DFT results

Q: What does DFT-r2SCAN give for InGa3O6 [Cm, no. 8]?
A: The largest electro-optic tensor element r_ij is 6.69 pm/V, the largest product of the cubed refractive index and the Pockels coefficient is 48.9 pm/V and the maximum electro-optic figure of merit n³r/ε (ε along the field) is 2.59 pm/V.

Task: estimate the r2SCAN and r2SCAN+rVV10 result for Ag2SiSe3 [Cc, no. 9].
Answer: largest electro-optic tensor element r_ij 5.62 pm/V, largest product of the cubed refractive index and the Pockels coefficient 98.0 pm/V and maximum electro-optic figure of merit n³r/ε (ε along the field) 10.7 pm/V